Q: What does PBEsol give for Ta6W5Mo (space group Immm)?
A: The K0 is 260 GPa.

Task: estimate the r2SCAN result for SrY₂S₃ (space group P3̄m1, no. 164) (P-3m1 order with 33% unlike pairs).
Answer: volume 23 Å^3/atom